Relaxed structures from a DFT study of interstitial N at the threading edge (a-type) dislocation in GaN (P63mc)

They can include metastable forms and reference structures, such as a clean host or a free molecule. Learned potentials proposed many of the starting structures, and made any amorphous part.

The defect in the dipole's cell (Ga340N341, net moment 1 μB), relaxed in r2SCAN:
681
Lattice="27.1054 0 -0.0001 1.511 27.6512 -0.0001 0 0 10.3674" pbc="T T T"
Ga 19.521 1.543 -0.001
Ga 16.193 1.605 -0.001
Ga 22.856 1.595 -0.001
Ga 12.819 1.773 0
Ga 26.248 1.759 0
Ga 2.556 1.941 0
Ga 9.425 1.952 0
Ga 4.121 4.738 0.001
Ga 7.867 4.755 0.002
Ga 17.975 9.81 0.002
Ga 21.074 9.778 0.002
Ga 14.911 9.942 0.001
Ga 24.163 9.854 0.002
Ga 27.194 10.043 0.001
Ga 11.896 10.128 0.001
Ga 19.52 12.553 0.002
Ga 22.579 12.575 0.002
Ga 16.493 12.691 0.002
Ga 25.592 12.762 0.001
Ga 13.499 12.892 0.001
Ga 1.447 13.053 -0.001
Ga 10.526 13.12 0.001
Ga 4.454 13.262 -0.001
Ga 7.515 13.283 0
Ga 18.037 15.418 0.002
Ga 24.036 15.461 0.001
Ga 15.067 15.659 0.001
Ga 26.993 15.762 0
Ga 12.073 15.86 0.003
Ga 2.903 15.97 0.002
Ga 9.045 16.012 0.003
Ga 5.972 16.053 0.002
Ga 19.6 18.071 0.008
Ga 22.464 18.088 0.007
Ga 16.688 18.415 0.004
Ga 25.373 18.476 0.003
Ga 13.674 18.604 0.004
Ga 1.297 18.683 0.004
Ga 10.612 18.747 0.004
Ga 4.389 18.796 0.003
Ga 7.507 18.816 0.003
Ga 18.568 21.15 0.009
Ga 23.491 21.175 0.007
Ga 15.467 21.302 0.003
Ga 26.606 21.35 0.003
Ga 2.695 21.497 0.002
Ga 9.106 21.547 0.002
Ga 12.297 21.456 0.002
Ga 5.902 21.563 0.001
Ga 21.031 23.601 0.012
Ga 17.489 23.918 0.005
Ga 24.581 23.937 0.005
Ga 14.119 24.092 0.001
Ga 27.972 24.117 0.001
Ga 10.797 24.237 0
Ga 4.207 24.253 0
Ga 7.506 24.293 0
Ga 19.35 26.469 -0.001
Ga 22.714 26.471 -0.001
Ga 15.931 26.67 0.003
Ga 26.149 26.674 0.003
Ga 12.546 26.848 0.001
Ga 2.449 26.852 0.001
Ga 5.837 27.002 0
Ga 9.173 27 0
N 17.978 9.819 1.947
N 21.077 9.784 1.946
N 24.169 9.862 1.945
N 14.907 9.955 1.948
N 11.879 10.143 1.946
N 27.21 10.054 1.944
N 3.035 10.375 1.924
N 8.943 10.417 1.925
N 5.988 10.649 1.901
N 19.526 12.568 1.937
N 22.573 12.589 1.937
N 16.503 12.707 1.943
N 25.582 12.778 1.94
N 13.508 12.914 1.946
N 1.437 13.066 1.938
N 10.533 13.134 1.939
N 4.439 13.292 1.93
N 7.527 13.312 1.931
N 21.037 15.305 1.918
N 18.044 15.436 1.934
N 24.025 15.479 1.933
N 15.079 15.684 1.945
N 26.978 15.782 1.941
N 12.084 15.878 1.944
N 2.89 15.989 1.94
N 9.057 16.03 1.942
N 5.971 16.068 1.941
N 19.573 18.119 1.914
N 22.486 18.137 1.912
N 16.681 18.44 1.943
N 25.376 18.498 1.94
N 13.674 18.622 1.946
N 1.296 18.696 1.944
N 4.389 18.803 1.946
N 7.51 18.823 1.947
N 10.617 18.759 1.947
N 18.548 21.152 1.946
N 23.505 21.174 1.945
N 19.521 1.525 1.965
N 16.194 1.583 1.966
N 22.855 1.57 1.966
N 12.817 1.748 1.965
N 26.251 1.729 1.965
N 2.561 1.916 1.967
N 9.421 1.93 1.968
N 5.994 2.093 1.974
N 17.883 4.276 1.96
N 21.163 4.263 1.96
N 24.469 4.335 1.961
N 14.589 4.37 1.962
N 0.729 4.497 1.964
N 11.244 4.536 1.965
N 4.167 4.71 1.972
N 7.818 4.729 1.973
N 19.524 7.011 1.954
N 22.731 7.032 1.954
N 16.325 7.074 1.955
N 25.952 7.145 1.955
N 13.123 7.211 1.956
N 2.091 7.361 1.953
N 9.893 7.413 1.954
N 5.211 7.796 1.952
N 6.78 7.806 1.953
N 15.46 21.305 1.957
N 26.611 21.347 1.956
N 2.697 21.49 1.954
N 9.107 21.543 1.954
N 12.296 21.454 1.955
N 5.904 21.557 1.954
N 21.031 23.615 1.986
N 17.494 23.887 1.971
N 24.576 23.903 1.971
N 14.121 24.07 1.962
N 27.971 24.089 1.962
N 4.206 24.232 1.961
N 10.8 24.219 1.961
N 7.507 24.277 1.961
N 19.349 26.449 1.972
N 22.715 26.449 1.972
N 15.934 26.639 1.967
N 26.147 26.639 1.967
N 2.448 26.821 1.964
N 12.548 26.821 1.965
N 5.833 26.976 1.967
N 9.177 26.976 1.967
Ga 19.907 19.953 2.489
Ga 22.15 19.97 2.486
Ga 17.852 0.663 2.591
Ga 21.191 0.662 2.591
Ga 14.471 0.828 2.594
Ga 24.586 0.825 2.594
Ga 0.89 1.006 2.594
Ga 11.083 1.009 2.594
Ga 4.309 1.178 2.592
Ga 7.679 1.179 2.592
Ga 16.22 3.433 2.592
Ga 19.52 3.374 2.592
Ga 22.828 3.418 2.592
Ga 12.883 3.589 2.593
Ga 26.184 3.567 2.593
Ga 2.482 3.755 2.597
Ga 9.499 3.772 2.597
Ga 5.995 3.971 2.598
Ga 17.91 6.12 2.593
Ga 21.134 6.105 2.593
Ga 14.688 6.215 2.592
Ga 24.371 6.176 2.592
Ga 0.527 6.333 2.591
Ga 11.451 6.378 2.592
Ga 3.817 6.533 2.593
Ga 8.176 6.554 2.594
Ga 19.52 8.85 2.595
Ga 16.403 8.916 2.596
Ga 22.648 8.87 2.595
Ga 25.755 8.982 2.596
Ga 13.325 9.055 2.596
Ga 1.699 9.186 2.597
Ga 10.292 9.245 2.597
Ga 4.611 9.552 2.59
Ga 7.378 9.569 2.59
Ga 21.057 11.613 2.593
Ga 17.98 11.652 2.595
Ga 24.13 11.694 2.594
Ga 14.945 11.798 2.595
Ga 27.152 11.896 2.593
Ga 11.946 11.995 2.593
Ga 3.008 12.195 2.592
Ga 8.973 12.238 2.593
Ga 5.989 12.404 2.592
Ga 19.512 14.385 2.59
Ga 22.574 14.406 2.59
Ga 16.497 14.54 2.593
Ga 25.585 14.609 2.592
Ga 13.52 14.762 2.593
Ga 1.442 14.896 2.592
Ga 10.527 14.966 2.593
Ga 4.449 15.095 2.595
Ga 7.507 15.117 2.595
Ga 21.036 17.1 2.579
Ga 18.051 17.256 2.589
Ga 24.02 17.298 2.587
Ga 15.119 17.53 2.593
Ga 26.949 17.617 2.593
Ga 12.106 17.716 2.593
Ga 2.87 17.811 2.594
Ga 5.955 17.888 2.594
Ga 9.049 17.854 2.594
Ga 16.948 20.262 2.603
Ga 25.116 20.313 2.602
Ga 1.141 20.52 2.593
Ga 13.833 20.454 2.592
Ga 4.319 20.63 2.592
Ga 10.679 20.589 2.592
Ga 7.504 20.651 2.592
Ga 19.144 22.909 2.593
Ga 22.92 22.928 2.592
Ga 15.744 23.125 2.587
Ga 26.335 23.162 2.587
Ga 2.573 23.318 2.589
Ga 12.421 23.285 2.589
Ga 5.868 23.39 2.59
Ga 9.14 23.377 2.59
Ga 21.031 25.525 2.585
Ga 17.592 25.719 2.594
Ga 24.479 25.731 2.594
Ga 14.198 25.902 2.593
Ga 27.893 25.918 2.593
Ga 4.171 26.07 2.591
Ga 7.505 26.119 2.591
Ga 10.832 26.059 2.591
N 17.914 6.125 4.546
N 21.128 6.112 4.546
N 14.712 6.215 4.545
N 24.347 6.181 4.545
N 0.446 6.325 4.541
N 11.535 6.365 4.542
N 3.56 6.492 4.521
N 8.438 6.511 4.522
N 19.517 8.843 4.539
N 16.405 8.905 4.539
N 22.642 8.864 4.538
N 13.343 9.04 4.538
N 25.74 8.97 4.536
N 1.661 9.167 4.532
N 10.334 9.222 4.534
N 4.539 9.537 4.502
N 7.453 9.554 4.503
N 17.969 11.634 4.534
N 21.056 11.598 4.533
N 24.139 11.676 4.532
N 14.939 11.781 4.536
N 27.158 11.881 4.533
N 11.942 11.975 4.537
N 3.005 12.19 4.524
N 8.979 12.232 4.525
N 5.99 12.369 4.512
N 19.5 14.354 4.523
N 22.588 14.376 4.522
N 16.492 14.528 4.532
N 25.592 14.598 4.53
N 13.514 14.743 4.537
N 1.448 14.886 4.531
N 10.521 14.954 4.534
N 4.455 15.079 4.529
N 7.5 15.1 4.529
N 21.038 17.019 4.495
N 18.08 17.25 4.517
N 23.995 17.294 4.516
N 15.139 17.516 4.538
N 26.93 17.609 4.535
N 12.113 17.705 4.54
N 2.863 17.803 4.537
N 9.046 17.845 4.538
N 5.951 17.882 4.537
N 20.244 19.865 4.55
N 21.816 19.877 4.549
N 13.887 20.449 4.55
N 28.195 20.519 4.548
N 4.302 20.633 4.546
N 10.694 20.588 4.547
N 7.502 20.654 4.546
N 17.847 0.689 4.56
N 21.195 0.69 4.56
N 14.471 0.851 4.557
N 24.586 0.853 4.557
N 0.888 1.034 4.558
N 11.084 1.032 4.558
N 4.313 1.21 4.562
N 7.675 1.21 4.562
N 16.22 3.45 4.554
N 19.52 3.391 4.554
N 22.827 3.438 4.553
N 12.89 3.604 4.554
N 26.176 3.587 4.553
N 2.469 3.77 4.561
N 9.513 3.783 4.561
N 5.995 4.031 4.574
N 17.112 20.25 4.554
N 24.956 20.304 4.553
N 19.197 22.937 4.567
N 22.87 22.957 4.566
N 15.769 23.132 4.556
N 26.311 23.174 4.555
N 2.564 23.333 4.553
N 12.43 23.296 4.553
N 5.865 23.403 4.551
N 9.141 23.389 4.552
N 21.032 25.565 4.567
N 17.599 25.739 4.562
N 24.472 25.755 4.561
N 14.202 25.923 4.557
N 27.888 25.944 4.557
N 4.173 26.096 4.557
N 7.505 26.139 4.556
N 10.83 26.082 4.557
Ga 4.885 7.714 5.086
Ga 7.111 7.729 5.088
Ga 19.521 1.547 5.183
Ga 16.191 1.608 5.184
Ga 22.857 1.598 5.184
Ga 12.82 1.77 5.184
Ga 26.247 1.756 5.184
Ga 2.555 1.939 5.184
Ga 9.426 1.95 5.184
Ga 5.995 2.126 5.181
Ga 17.883 4.289 5.182
Ga 21.161 4.277 5.182
Ga 14.595 4.383 5.18
Ga 24.462 4.352 5.181
Ga 0.709 4.511 5.178
Ga 11.264 4.546 5.178
Ga 4.121 4.737 5.185
Ga 7.867 4.755 5.185
Ga 19.523 7.013 5.183
Ga 22.718 7.036 5.182
Ga 16.336 7.074 5.182
Ga 25.908 7.146 5.18
Ga 13.169 7.209 5.179
Ga 1.944 7.352 5.18
Ga 10.044 7.401 5.18
Ga 17.975 9.809 5.185
Ga 21.074 9.776 5.185
Ga 14.912 9.944 5.185
Ga 24.164 9.853 5.186
Ga 27.194 10.045 5.185
Ga 11.896 10.129 5.185
Ga 3.012 10.374 5.179
Ga 8.969 10.414 5.18
Ga 5.99 10.573 5.168
Ga 19.519 12.549 5.186
Ga 22.58 12.57 5.186
Ga 16.496 12.695 5.185
Ga 25.589 12.766 5.184
Ga 13.501 12.895 5.185
Ga 1.445 13.056 5.183
Ga 10.527 13.122 5.184
Ga 4.453 13.264 5.183
Ga 7.515 13.284 5.183
Ga 21.038 15.263 5.186
Ga 18.051 15.426 5.183
Ga 24.021 15.47 5.182
Ga 15.075 15.664 5.185
Ga 26.985 15.767 5.184
Ga 12.078 15.862 5.187
Ga 2.899 15.972 5.186
Ga 9.046 16.013 5.187
Ga 5.97 16.054 5.186
Ga 19.646 18.1 5.179
Ga 22.418 18.117 5.179
Ga 16.724 18.416 5.19
Ga 25.337 18.477 5.19
Ga 13.693 18.605 5.188
Ga 1.279 18.683 5.188
Ga 10.619 18.747 5.188
Ga 4.382 18.796 5.187
Ga 7.507 18.816 5.187
Ga 18.834 21.113 5.187
Ga 23.226 21.136 5.185
Ga 15.554 21.292 5.182
Ga 26.521 21.339 5.181
Ga 2.667 21.493 5.184
Ga 9.113 21.545 5.185
Ga 12.326 21.451 5.184
Ga 5.896 21.561 5.184
Ga 21.031 23.688 5.198
Ga 17.515 23.895 5.189
Ga 24.556 23.914 5.189
Ga 14.133 24.081 5.184
Ga 27.958 24.106 5.185
Ga 4.202 24.249 5.184
Ga 10.802 24.233 5.184
Ga 7.506 24.29 5.184
Ga 19.347 26.483 5.185
Ga 22.718 26.485 5.185
Ga 15.937 26.662 5.186
Ga 26.143 26.667 5.186
Ga 2.446 26.848 5.185
Ga 12.55 26.843 5.185
Ga 5.836 27 5.183
Ga 9.174 26.998 5.183
N 19.521 1.524 7.149
N 22.855 1.569 7.15
N 12.817 1.748 7.149
N 26.251 1.729 7.148
N 17.883 4.276 7.144
N 21.163 4.262 7.144
N 24.469 4.334 7.145
N 14.589 4.369 7.146
N 0.729 4.497 7.147
N 11.244 4.536 7.148
N 19.524 7.01 7.138
N 22.731 7.032 7.138
N 16.325 7.074 7.139
N 25.952 7.145 7.139
N 13.123 7.211 7.14
N 2.091 7.361 7.136
N 9.893 7.412 7.137
N 5.211 7.796 7.135
N 6.78 7.806 7.136
N 17.978 9.818 7.131
N 21.077 9.783 7.13
N 24.169 9.861 7.129
N 14.907 9.954 7.132
N 11.879 10.143 7.13
N 27.21 10.053 7.127
N 3.035 10.375 7.108
N 8.943 10.417 7.109
N 5.988 10.649 7.085
N 19.526 12.566 7.122
N 22.573 12.587 7.121
N 16.502 12.705 7.126
N 25.583 12.775 7.123
N 13.508 12.914 7.129
N 1.437 13.065 7.121
N 10.533 13.134 7.123
N 4.439 13.292 7.114
N 7.527 13.312 7.114
N 21.037 15.299 7.108
N 18.043 15.431 7.116
N 24.026 15.473 7.114
N 15.078 15.683 7.129
N 26.979 15.781 7.125
N 12.084 15.879 7.128
N 2.89 15.989 7.124
N 9.057 16.03 7.125
N 5.971 16.068 7.124
N 19.568 18.107 7.094
N 22.493 18.124 7.093
N 16.68 18.437 7.126
N 25.377 18.494 7.124
N 13.674 18.622 7.13
N 1.296 18.696 7.128
N 4.389 18.803 7.13
N 7.51 18.823 7.13
N 10.617 18.759 7.13
N 18.575 21.141 7.116
N 23.479 21.163 7.114
N 15.463 21.307 7.127
N 26.609 21.35 7.125
N 2.696 21.49 7.134
N 9.108 21.543 7.136
N 12.297 21.454 7.134
N 5.904 21.557 7.136
N 14.12 24.069 7.145
N 27.971 24.089 7.144
N 4.206 24.232 7.144
N 10.8 24.219 7.144
N 7.507 24.277 7.144
N 15.934 26.638 7.15
N 26.147 26.638 7.149
N 2.448 26.821 7.148
N 12.548 26.821 7.148
N 5.833 26.976 7.15
N 16.195 1.582 7.15
N 2.561 1.915 7.151
N 9.421 1.93 7.151
N 5.995 2.093 7.158
N 4.167 4.71 7.156
N 7.818 4.729 7.157
N 21.031 23.615 7.178
N 17.494 23.882 7.152
N 24.576 23.897 7.152
N 19.351 26.448 7.158
N 22.714 26.448 7.157
N 9.177 26.976 7.15
Ga 19.903 19.924 7.686
Ga 22.157 19.94 7.684
Ga 17.852 0.661 7.777
Ga 21.191 0.66 7.777
Ga 14.471 0.827 7.777
Ga 24.586 0.824 7.777
Ga 0.89 1.006 7.778
Ga 11.083 1.009 7.778
Ga 4.309 1.178 7.775
Ga 7.679 1.179 7.775
Ga 16.22 3.433 7.776
Ga 19.52 3.374 7.776
Ga 22.828 3.418 7.776
Ga 12.883 3.589 7.776
Ga 26.184 3.567 7.776
Ga 2.482 3.755 7.781
Ga 9.499 3.772 7.78
Ga 5.995 3.971 7.781
Ga 17.91 6.12 7.777
Ga 21.134 6.105 7.776
Ga 14.688 6.215 7.776
Ga 24.371 6.176 7.776
Ga 0.527 6.333 7.775
Ga 11.451 6.377 7.775
Ga 3.817 6.533 7.776
Ga 8.176 6.554 7.777
Ga 19.52 8.849 7.778
Ga 16.403 8.916 7.779
Ga 22.648 8.87 7.779
Ga 25.755 8.981 7.78
Ga 13.325 9.055 7.78
Ga 1.7 9.186 7.781
Ga 10.292 9.245 7.781
Ga 4.611 9.552 7.774
Ga 7.378 9.569 7.773
Ga 21.057 11.612 7.777
Ga 17.979 11.65 7.778
Ga 24.131 11.692 7.778
Ga 14.945 11.797 7.778
Ga 27.153 11.895 7.776
Ga 11.945 11.994 7.777
Ga 3.009 12.195 7.776
Ga 8.973 12.238 7.776
Ga 5.989 12.404 7.776
Ga 19.51 14.382 7.775
Ga 22.577 14.403 7.774
Ga 16.495 14.538 7.775
Ga 25.587 14.606 7.773
Ga 13.52 14.762 7.776
Ga 1.443 14.895 7.776
Ga 10.527 14.966 7.777
Ga 4.449 15.095 7.778
Ga 7.507 15.117 7.778
Ga 21.036 17.096 7.756
Ga 18.047 17.248 7.769
Ga 24.025 17.29 7.769
Ga 15.117 17.529 7.777
Ga 26.951 17.616 7.777
Ga 12.106 17.716 7.777
Ga 2.871 17.811 7.778
Ga 5.956 17.888 7.777
Ga 9.049 17.854 7.778
Ga 16.944 20.264 7.763
Ga 25.12 20.315 7.762
Ga 1.142 20.521 7.769
Ga 13.833 20.455 7.769
Ga 4.319 20.63 7.773
Ga 10.679 20.589 7.773
Ga 7.504 20.652 7.774
Ga 19.131 22.903 7.79
Ga 22.933 22.921 7.789
Ga 15.74 23.124 7.771
Ga 26.339 23.161 7.771
Ga 2.575 23.317 7.772
Ga 12.42 23.284 7.772
Ga 5.868 23.39 7.773
Ga 9.14 23.377 7.773
Ga 21.031 25.52 7.784
Ga 17.592 25.716 7.775
Ga 24.479 25.729 7.775
Ga 14.198 25.902 7.775
Ga 27.893 25.918 7.775
Ga 4.172 26.07 7.774
Ga 7.505 26.119 7.774
Ga 10.832 26.059 7.774
N 17.85 0.681 9.745
N 21.193 0.681 9.744
N 14.469 0.856 9.74
N 24.588 0.858 9.74
N 0.889 1.038 9.741
N 11.083 1.036 9.742
N 4.313 1.212 9.746
N 7.674 1.212 9.746
N 16.221 3.448 9.738
N 19.52 3.388 9.738
N 22.826 3.437 9.737
N 12.89 3.606 9.737
N 26.176 3.588 9.737
N 2.469 3.771 9.744
N 9.513 3.784 9.745
N 17.914 6.124 9.73
N 21.127 6.111 9.73
N 14.713 6.214 9.729
N 24.346 6.181 9.728
N 0.446 6.326 9.725
N 11.535 6.365 9.726
N 3.561 6.492 9.705
N 8.438 6.511 9.706
N 19.517 8.844 9.723
N 16.406 8.906 9.723
N 22.642 8.864 9.722
N 13.342 9.039 9.722
N 25.739 8.97 9.72
N 1.662 9.166 9.716
N 10.333 9.221 9.717
N 4.539 9.537 9.686
N 7.454 9.553 9.686
N 17.971 11.636 9.718
N 21.056 11.601 9.717
N 24.138 11.678 9.716
N 14.937 11.778 9.72
N 27.16 11.877 9.717
N 11.941 11.973 9.72
N 3.006 12.188 9.707
N 8.979 12.23 9.708
N 5.99 12.367 9.696
N 19.5 14.363 9.708
N 22.588 14.385 9.707
N 16.483 14.521 9.714
N 25.602 14.59 9.712
N 13.508 14.739 9.721
N 1.454 14.882 9.715
N 10.518 14.952 9.718
N 4.458 15.077 9.712
N 7.5 15.098 9.713
N 21.038 17.054 9.68
N 18.045 17.237 9.7
N 24.031 17.279 9.698
N 15.115 17.507 9.721
N 26.955 17.6 9.718
N 12.1 17.701 9.723
N 2.875 17.799 9.72
N 9.043 17.843 9.722
N 5.955 17.88 9.72
N 19.864 19.897 9.734
N 22.202 19.911 9.732
N 16.952 20.252 9.718
N 25.116 20.307 9.716
N 13.833 20.449 9.728
N 1.143 20.519 9.726
N 4.318 20.632 9.728
N 10.677 20.588 9.729
N 7.501 20.653 9.728
N 15.743 23.139 9.742
N 26.337 23.182 9.741
N 2.574 23.337 9.736
N 12.419 23.299 9.737
N 5.867 23.405 9.735
N 9.138 23.391 9.735
N 17.589 25.752 9.742
N 24.482 25.768 9.741
N 14.196 25.93 9.74
N 27.894 25.952 9.74
N 4.175 26.1 9.74
N 7.505 26.141 9.739
N 10.827 26.086 9.74
N 5.995 4.032 9.757
N 19.126 22.935 9.755
N 22.938 22.955 9.754
N 21.032 25.525 9.759
N 21.03 20.534 10.173
Ga 4.885 7.713 10.27
Ga 7.111 7.729 10.272
Ga 5.995 2.127 10.365
Ga 17.884 4.288 10.366
Ga 21.161 4.277 10.366
Ga 14.596 4.382 10.364
Ga 24.462 4.352 10.364
Ga 0.709 4.512 10.362
Ga 11.264 4.546 10.362
Ga 19.523 7.014 10.366
Ga 22.717 7.036 10.365
Ga 16.337 7.074 10.365
Ga 25.907 7.146 10.363
Ga 13.169 7.208 10.363
Ga 1.945 7.352 10.364
Ga 10.044 7.4 10.364
Ga 3.013 10.373 10.363
Ga 8.969 10.413 10.364
Ga 5.99 10.572 10.352
Ga 21.038 15.277 10.365
